Computed values

HSE06 hybrid DFT gives C12H12CdI2N2 (No. 15) a calculated electronic band gap of 2.99 eV.
r2SCAN meta-GGA predicts that La2Ge3 (No. 71) has a DOS(EF) of 0.32 per eV per atom.